First-principles data

## amorphous In-Zn oxide (In:Zn = 1:2), Zn atom (bonded to 4 O; to 5 O without the defect; 2.23 Å from the defect) at interstitial H (charge +1; as a hydroxyl; nearest metals Zn at 2.2 Å, In at 2.5 Å, In at 2.7 Å, Zn at 2.8 Å and Zn at 2.9 Å)
r²SCAN results
remark: such values missed their lab check; a learned potential made the glass
quadrupole coupling C_Q of ⁶⁷Zn: -24.7 MHz
field-gradient asymmetry η: 0.87

## amorphous indium gallium zinc oxide with an atomic ratio of In:Ga:Zn = 1:3:6, Zn atom (bonded to 5 O; 3.78 Å from the defect) at an O vacancy (charge +2; the missing O was bonded to 2 Ga and 1 Zn; nearest metals Ga at 1.8 Å, Zn at 1.9 Å, Ga at 2.7 Å, In at 3.1 Å and Zn at 3.1 Å)
r²SCAN results
remark: such values missed their lab check; a learned potential made the glass
quadrupole coupling C_Q of ⁶⁷Zn: 5.8 MHz
field-gradient asymmetry η: 0.09

## a-InZnO (In:Zn = 2:1), Zn atom (bonded to 4 O; 2.78 Å from the defect) at interstitial H (charge +1; as a hydroxyl; nearest metals In at 2.6 Å, In at 2.7 Å, In at 2.7 Å, Zn at 2.8 Å and In at 2.9 Å)
HSE06 on r2SCAN geometries results
remark: such values missed their lab check; a learned potential made the glass; includes a lasting rearrangement of the glass
quadrupole coupling C_Q of ⁶⁷Zn: -31.6 MHz

## a-GaZnO (Ga:Zn = 1:5), Zn atom (bonded to 4 O; 2.68 Å from the defect) at interstitial H (charge -1; as a hydroxyl; nearest metals Zn at 2.4 Å, Ga at 2.4 Å, Zn at 2.5 Å, Zn at 2.7 Å and Zn at 2.7 Å)
LAK on r2SCAN geometries results
remark: such values missed their lab check; a learned potential made the glass; metals trap two of the electrons, and in HSE06 such forms are almost never as stable as charge +1; includes a lasting rearrangement of the glass
quadrupole coupling C_Q of ⁶⁷Zn: 44.7 MHz

## a-GaZnO (Ga:Zn = 1:1), Zn atom (bonded to 4 O; 3.40 Å from the defect) at an O vacancy (charge +2; the missing O was bonded to 2 Ga and 1 Zn; nearest metals Zn at 1.8 Å, Ga at 2.0 Å, Ga at 2.4 Å, Ga at 3.0 Å and Zn at 3.2 Å)
HSE06 on r2SCAN geometries results
remark: such values missed their lab check; a learned potential made the glass
quadrupole coupling C_Q of ⁶⁷Zn: 23.2 MHz

## amorphous indium gallium zinc oxide with an atomic ratio of In:Ga:Zn = 3:1:1, Zn atom (bonded to 3 O; to 4 O without the defect; 2.57 Å from the defect) at an O vacancy holding one H (charge +1; as H on metal; the missing O was bonded to 3 In and 1 Zn; nearest metals In at 2.1 Å, In at 2.2 Å, Zn at 2.6 Å, In at 2.7 Å and Zn at 2.9 Å)
HSE06 on r2SCAN geometries results
remark: such values missed their lab check; a learned potential made the glass
quadrupole coupling C_Q of ⁶⁷Zn: 47.3 MHz

## amorphous indium gallium zinc oxide with an atomic ratio of In:Ga:Zn = 2:1:3, Zn atom (bonded to 4 O; 2.68 Å from the defect) at interstitial H (charge -1; as H on metal; nearest metals Zn at 1.7 Å, Zn at 1.7 Å, Zn at 2.5 Å, Zn at 2.7 Å and In at 3.0 Å)
r²SCAN results
remark: such values missed their lab check; a learned potential made the glass; usually not the lowest form at this charge; includes a lasting rearrangement of the glass
quadrupole coupling C_Q of ⁶⁷Zn: 15.7 MHz
field-gradient asymmetry η: 0.58

## a-InZnO (In:Zn = 1:5), Zn atom (neighbours O at 1.93, 2.00 and 2.07 Å; H at 1.62 Å; nearest metal Zn at 2.57 Å; 1.62 Å from the defect) at an O vacancy holding one H (charge +1; as H on metal; the missing O was bonded to 4 Zn; nearest metals Zn at 1.9 Å, Zn at 2.0 Å, Zn at 2.1 Å, Zn at 3.1 Å and Zn at 3.1 Å)
HSE06 on r2SCAN geometries results
remark: such values missed their lab check; a learned potential made the glass
quadrupole coupling C_Q of ⁶⁷Zn: 19.0 MHz
field-gradient asymmetry η: 0.32